Compound & Symmetry & System & Functional & Remark & Result \\
\hline
ordered EuRhAl4Si0.5Ge1.5 & I4mm & under an applied pressure of 8 GPa & r2SCAN & - & magnetic moment 0.86 μB/atom \\
CsIBr & C2/m & C2/m configuration, 100% heteroatomic pairs & MS-B86bl & doubtful: it includes the strain energy of another functional's geometry & energy per atom referenced to the Cm-ordered phase with 100% unlike pairs -8.855 meV/atom \\